| crystal | case | method | remark | stable charge state q for E_F anywhere in the InAs band gap [e] |
|---|---|---|---|---|
| missing In atom near the HfO2/InAs(001) interface, In-terminated on the InAs side | 0.2 Å into the InAs from interface 2, the lower cation-terminated (001) face of InAs against HfO2, at a site bonded to 2 As + 3 O | HSE06 | one site in one model; shallow levels aren't counted; includes a wider rearrangement of the stack; the defect moves or rebonds away from this site | 1 |